DFT results

GFN1-xTB (tight binding) predicts that ordered Ge1.5Si3.5C [Cm] has a D(E) averaged from about 0.4 eV below to about 0.4 eV above EF of 0.112 states/eV per atom.
vdW-DF2 gives a neutral Al antisite on the Y site in YAl [Pm-3m] (periodic cell with 32 atoms) a D(E) averaged from about 0.4 eV below to about 0.4 eV above EF of 0.526 states/eV per atom.
r2SCAN+D3(BJ) predicts that a Sc dopant on an Al site (site 2 of 5) in TiAl3 [I4/mmm] (4.17% Sc doping) has a D(E) averaged from about 0.4 eV below to about 0.4 eV above EF of 0.434 states/eV per atom.
r2SCAN+D3(BJ)-ATM predicts that a neutral Mg antisite on the Pt site (next to 4 Mg and 8 Pt) in MgPt3 [Cmmm] (periodic cell with 32 atoms) has a D(E) averaged from about 0.4 eV below to about 0.4 eV above EF of 0.550 states/eV per atom.
PBEsol predicts that FeCoPdNi [P4mm] has a D(E) averaged from about 0.4 eV below to about 0.4 eV above EF of 1.052 states/eV per atom, a spin polarization ratio near the Fermi energy of -67.06 % and a largest single-site spin moment (m_max) of 2.778 Bohr magnetons.
GAM gives Ta substituting for W in W2Rh9Ga [P4/mmm] (1 in 8) a D(E) averaged from about 0.4 eV below to about 0.4 eV above EF of 0.770 states/eV per atom.
r2SCAN predicts that a Cu dopant on a Pd site (site 1 of 7) in Pd14ZnAs [Amm2] (1/28 substitution) has a D(E) averaged from about 0.4 eV below to about 0.4 eV above EF of 1.007 states/eV per atom.
r2SCAN+rVV10 gives the neutral Se self-interstitial in Ag2SnAsSe4 [P1] (periodic cell with 32 atoms) (remark: doubtful: the cells may differ in a second way, such as a distortion that only some of them made, so their differences needn't come from the stated change) a D(E) averaged from about 0.4 eV below to about 0.4 eV above EF of 0.274 states/eV per atom.
rev-vdW-DF2 predicts that an Au dopant on a Pt site in Pt2Si3 [P6_3/mmc] (1/16 substitution) has a D(E) averaged from about 0.4 eV below to about 0.4 eV above EF of 0.301 states/eV per atom.
HSE06 gives Nb10LiGa7 [Cm] (far configuration) a D(E) averaged from about 0.4 eV below to about 0.4 eV above EF of 0.396 states/eV per atom.
r2SCAN predicts that a neutral Pd vacancy (site 5 of 5) in WPd12In3 [P4/mmm] (32-atom cell) has a D(E) averaged from about 0.4 eV below to about 0.4 eV above EF of 0.448 states/eV per atom.
r2SCAN+rVV10 gives a Rh dopant on an Ir site in VMnIr2 [P4/mmm] (1/16 substitution) (remark: doubtful) a D(E) averaged from about 0.4 eV below to about 0.4 eV above EF of 0.824 states/eV per atom, a spin polarization ratio near the Fermi energy of -35.62 %, a total spin moment per cell of 15.23 Bohr magnetons and a largest single-site spin moment (m_max) of 3.256 Bohr magnetons.